DFT results

Within r²SCAN+D4, trigonal HgF2 (mercuric fluoride) [P-3m1, trigonal] is found to have a magnetic moment per atom of 0.00 μB/atom.